Computed values

Within transition-state theory on optB88-vdW//r²SCAN+rVV10 (no better than guessing on published processes), the initial uptake of bis(ethylcyclopentadienyl)ruthenium after the inhibitor 3-hexyne (100 Pa; a layer with a one-molecule gap in each cell wherever it stays) on bare ruthenium(0001) versus amorphous Al2O3, OH coverage 7.2 nm⁻² (precursor pressure at the surface 10 Pa) (remark: r2SCAN+rVV10 missed its lab check on sticking probabilities; first steps on ideal surfaces, not a film's selectivity; one patch of a glass that a learned potential made; the slab has a lower form; this approach missed its lab check on selectivity; uptake on Ru(0001) is rough) is found to have a log10 of the uptake rate on Ru(0001) over that on Al2O3 (250 °C) of 6.7 and a log10 of the uptake rate on Ru(0001) over that on Al2O3 (350 °C) of 5.7.